{"formula": "Im-3m Fe(100) on Fm-3m MgS(100)", "xc": "r2SCAN+rVV10", "remark": "this method failed a lab check: work of separation", "work of separation W_sep [J m⁻²]": 0.955}
{"formula": "zinc pyrovanadate (110) covered by magnesium sulfide (100)", "xc": "r2SCAN+rVV10", "work of separation W_sep [J m⁻²]": 0.839, "shortest interfacial contact distance [Å]": 2.06, "interface dipole Δ [eV]": -0.220}